First-principles data

monoclinic HfO2(010) between Mo(110) electrodes with 5.6 more O per nm², model's only Mo atom bonded to ten Mo and one Hf in the electrode in a stack by PBEsol on r2SCAN geometries (remark: atoms' shifts narrowly missed their lab check; one small model of the interface) -> initial-state ΔE_B(Mo 3d) relative to the mean E_B inside the electrode -0.24 eV
Heusler Au2InY by r2SCAN + Boltzmann transport with electron-phonon scattering (remark: this method missed its lab check on Hall coefficients for a constant mean free path; may not be converged; the phonons aren't converged) -> ordinary low-field Hall coefficient R_H at 295 K (negative for electrons) 0.201 ×10⁻¹⁰ m³/C, 295 K carrier Hall mobility (phonon scattering only) 0.95 cm² V⁻¹ s⁻¹
α-cristobalite SiO2(101) with 4.9 single silanols per nm², reaction O-SiMe2(NMe2)* + MeOH → O-SiMe2(OMe)* + HNMe2 (co-reactant's ligand exchange; following O-H* + SiMe2(NMe2)2 → O-SiMe2(NMe2)* + HNMe2; the grafted Si is bonded to one O of the surface), 1.63 nm² cell by transition-state theory on rev-vdW-DF2//r2SCAN+rVV10 (remark: r2SCAN+rVV10 missed its lab check on barriers; a higher saddle may lie on the way) -> lg(k/s⁻¹), adsorbed state → TS, at 100 °C -2.8, lg(k/s⁻¹), adsorbed state → TS, at 200 °C 0.5, lg(k/s⁻¹), adsorbed state → TS, at 300 °C 2.6, lg(k/s⁻¹), adsorbed state → TS, at 400 °C 4.1
Al3Sc [No. 221], L12-ordered, fully relaxed [111] tensile test by DFT (r2SCAN) -> interatomic distance of the most elongated Al-Sc neighbor pair at 12.5% strain in tension 3.121 Å, interatomic distance of the most elongated Al-Sc neighbor pair at 15% strain in tension 3.171 Å, interatomic distance of the most elongated Al-Sc neighbor pair at 17.5% strain in tension 3.220 Å, interatomic distance of the most elongated Al-Sc neighbor pair at 20% strain in tension 3.270 Å, interatomic distance of the most elongated Al-Sc neighbor pair at 22.5% strain in tension 3.320 Å, interatomic distance of the most elongated Al-Sc neighbor pair at 25% strain in tension 3.371 Å
O-site vacancy in amorphous quaternary In–Ga–Zn–O, In:Ga:Zn = 3:2:1, 3-site average, 3 In + 1 Ga around O by hybrid DFT (HSE06) (remark: a learned potential made the glass; not checked against measurements; the RPA puts such levels lower in energy; some of its traps are shallow in r2SCAN, and may ionise in a larger cell) -> (2+/0) charge transition level below the CBM -0.21 eV, +2/0 transition level below the conduction band, with both charges kept at one site -0.07 eV
substrate-free HfO2 film with a thickness of 8 cation layers, cut parallel to the (110) plane of the polar Pca21 crystal, bulk P along [001], HCl surface density of 1 per 36 Å² on each of the two faces by LDA on r2SCAN+rVV10 geometries (remark: not checked against measurements; sensitive to the arrangement of H) -> magnitude of the vacuum potential step across the slab 0.00 eV
aqueous Si–O scission in a Si(OH)F2-OSiH3 cluster used to model SiO2 (H2O as the attacking species, ethylenediamine as the promoter), extra explicit waters: 3, etchant: 1 M, mechanism: associative by r2SCAN-D4/SMD//B3LYP-D4 (remark: this method missed its lab check) -> free energy of the pre-reaction complex with respect to the isolated reactants at 25 °C -21.8 kJ mol⁻¹, G(TS1) − G(separated reactants) for Si–O bond formation with H transfer at 25 °C 2.6 kJ mol⁻¹, free energy of the adduct intermediate relative to the isolated reactants at 25 °C -18.3 kJ mol⁻¹, relative free energy of TS2 at 25 °C (Si-O cleavage, separated reactants taken as zero) 3.4 kJ mol⁻¹, G_rel of the product complex (25 °C, reference: infinitely separated reactants) -34.0 kJ mol⁻¹
gas-phase reaction GaH2(SiH3) → GaH2 + SiH3 by a collision-limit estimate on ωB97M-V//PBE0-D3(BJ) (remark: not checked against measurements) -> log10 k_∞ (s⁻¹), upper bound, 200 °C -14.9, log10 k_∞ (s⁻¹), upper bound, 300 °C -9.3, log10 k_∞ (s⁻¹), upper bound, 400 °C -5.5
monoclinic O2Zr, Zr_i center, charge -1, spin 1/2, about C1 symmetry, nucleus: Zr with 7 O at 2.14 to 2.31 Å and 1 Zr at 2.67 Å, with the most spin by r2SCAN on HSE06 geometries -> Voronoi atomic spin population ρ 0.281 electrons
MoOCl4 adsorbed on bare Cu(111), coverage 1.14 per nm², intact by RPA@PBEsol//r2SCAN+rVV10 (remark: not checked against measurements; the RPA's k-mesh may be too coarse; at best metastable, as a reacted form is lower in r2SCAN+rVV10) -> adsorption energy, negative when adsorption is favourable -2.84 eV
beta-Si3N4 [P63/m], Rh on Si's site, in its lowest form at each charge by hybrid DFT (HSE06) (remark: the supercell may bias an open shell's anisotropy; a doubtful electronic state; not checked against measurements) -> CTL (0/-1) referenced to the valence band edge, cell volume changed hydrostatically by -1.5% 2.215 eV, CTL (0/-1) referenced to the valence band edge, cell volume changed hydrostatically by +1.5% 2.080 eV, thermodynamic transition level ε(0/-1) relative to the valence band maximum under +2% biaxial strain in the (001) plane 2.072 eV, (0/-1) charge transition level above the VBM at -1% strain under uniaxial stress along [100], most favorable defect orientation 2.150 eV, (0/-1) charge transition level above the VBM at +1% strain under uniaxial stress along [100], most favorable defect orientation 2.137 eV
the aqueous cleavage of the Si-N bond of Si(OH)2-NH in the ring Si(OH)2NH(SiH2NH) (a cluster model of silicon nitride) by water, 3 further explicit waters, in pure water, associative path by LC-ωPBE-D3(BJ)/SMD//B3LYP-D4 (remark: this method missed its lab check; the change with temperature is unreliable; ωB97M-V's Si-N barriers are far below those from measured etch rates) -> log₁₀(k_TST/s⁻¹) per bond (pure H₂O, 80 °C) 4.5, log₁₀(k_TST/s⁻¹) per bond (pure H₂O, 160 °C) 4.4